GGA-PBEsol run on ThTl2F6 (space group P-62m), neutral Tl self-interstitial (Tl_i), 27-atom simulation cell (remark: doubtful: the k-mesh, or the interpolation on it, may be too coarse) finished: net μ_spin per cell = 0.182 μ_B, maximum atom-resolved spin moment = 0.021 μ_B